Simulation summary

Task: estimate the HSE06 result for an O vacancy (VO) in monoclinic hafnium oxide (O site type: 4 × Hf at mean 2.20 Å, spin polarization 0 μB at q = 0 and 1 μB at q = -1).
Answer: trap level Et − Ev (0/-) 5.34 eV and trap depth Ec − Et (0/-) 0.38 eV

Q: What does harmonic transition-state theory on rev-vdW-DF2 give for PFO(ads) → PF(ads) + O(ads) on the Mo(110) surface (remark: this method missed its lab check on barriers)?
A: The log₁₀ of the forward rate constant kf (s⁻¹) at 200 °C is 8.8, the log₁₀ of the forward rate constant kf (s⁻¹) at 300 °C is 9.6, the log₁₀ of the forward rate constant kf (s⁻¹) at 400 °C is 10.1 and the log10(k_rev/s⁻¹) at 300 °C, per site at unit coverages is -3.5.